First-principles data

- 3C-SiC, Ga_C defect, charge state -1, free-carrier scattering neglected, defect concentration 1 × 10²⁰ cm⁻³: r²SCAN + T-matrix and Boltzmann transport (remark: this method missed its lab check on dopants that give free carriers; the defect's scattering is probably a little low) mean phonon relaxation rate due to defect scattering at 2 THz 0.51 ns⁻¹, mean phonon relaxation rate due to defect scattering at 3 THz 4.3 ns⁻¹, mean phonon relaxation rate due to defect scattering at 4 THz 42 ns⁻¹, mean phonon relaxation rate due to defect scattering at 6 THz 180 ns⁻¹, mean phonon relaxation rate due to defect scattering at 8 THz 130 ns⁻¹, mean phonon relaxation rate due to defect scattering at 12 THz 120 ns⁻¹